Calculated properties

When CsRbH2I4 (I422) is calculated with r2SCAN meta-GGA (remark: doubtful: two programs disagree under PBEsol; without LO-TO splitting), the top optical phonon is 758 cm-1. When BiSbTe5 (Cm) (-1% uniaxial strain along [010]) is calculated with PET-MAD-S 1.6+D3(BJ) (machine-learned potential) (remark: without LO-TO splitting), the top optical phonon is 182 cm-1. We ran DFT (PBEsol) on AlGaLu$_6$N$_2$ (Fm-3m) (on the lattice of Sc6AlGaN2) (remark: without LO-TO splitting) and found that its top optical phonon is 598 cm-1. When Sc2S (P4/nmm) is calculated with DFT (PBEsol) (remark: without LO-TO splitting), the top optical phonon is 370 cm-1. When Lu2AuCuGe2 (P3m1) is calculated with PET-OMAD-S (machine-learned potential) (remark: without LO-TO splitting), the top optical phonon is 202 cm-1. When Ni$_2$Sc$_3$Zn (P4/mmm) (+2.4% biaxial strain in the (100) plane) is calculated with PET-OMat-S (machine-learned potential) (remark: without LO-TO splitting), the top optical phonon is 243 cm-1. When LiNaS$_4$V$_2$ (P-3m1) (on the lattice of NaLiTa2S4) is calculated with HSE06 hybrid DFT (remark: without LO-TO splitting), the top optical phonon is 442 cm-1. When Bi$_2$Cd$_2$KNa (P4mm) (on the lattice of KNaMg2Bi2) is calculated with DFT (PBEsol) (remark: without LO-TO splitting), the top optical phonon is 134 cm-1. We ran r2SCAN meta-GGA on CGeSi$_3$Sn$_5$ (Cm) (at 1 GPa) (remark: without LO-TO splitting) and found that its top optical phonon is 555 cm-1. When rhombohedral AlBiO$_3$ (R3c) (+2.25% shear strain between [1-100] and [11-20]) is calculated with DFT (PBEsol) (remark: without LO-TO splitting), the top optical phonon is 719 cm-1. We ran HSE06 hybrid DFT on MoPdV$_2$ (P4/mmm) (remark: without LO-TO splitting) and found that its top optical phonon is 290 cm-1. When Br$_6$CaIn$_2$Pb (R3) (-1.5% uniaxial strain along [0001]) is calculated with DFT (PBEsol) (remark: without LO-TO splitting), the top optical phonon is 181 cm-1.